[DFT (r2SCAN)] ScTaCo4Sn2 (P4/mmm): crystallographic density Dx = 9.91 g cm⁻³, E_hull (compound itself excluded from the hull) = -34 meV per atom, cohesive energy (E_coh) = 4.99 eV per atom, DOS(EF) = 0.16 per eV per atom
[r2SCAN+rVV10] silica (R-3m): crystallographic density Dx = 2.30 g cm⁻³, cohesive energy (E_coh) = 6.52 eV per atom [observed: SiO2 (hexagonal quartz-like): density = 2.65 g/cm³; SiO2 (phase not stated): cohesive energy = 1864.9 kJ/mol (enthalpy of atomisation at 298 K)]
[DFT (r2SCAN)] Ca(N3)2 (Fddd): crystallographic density Dx = 2.24 g cm⁻³, E_hull (compound itself excluded from the hull) = 76 meV per atom, cohesive energy (E_coh) = 4.60 eV per atom [observed: density = 2.2 g/cm³]
[r2SCAN+rVV10] NaLuS2 (R-3m): crystallographic density Dx = 5.12 g cm⁻³, E_hull (compound itself excluded from the hull) = -182 meV per atom, cohesive energy (E_coh) = 5.09 eV per atom